GaN, oxygen incorporated on the nitrogen sublattice complexed with a nitrogen vacancy defect, charge +1, spin 1/2, about Cs symmetry, nucleus: Ga with 3 N at 1.94 to 1.98 Å, 2.91 Å from the atom with the most spin / r²SCAN on HSE06 geometries / e²qQ/h for ⁶⁹Ga: 32.1 MHz / net spin within the atom's Voronoi cell: 0.048 electrons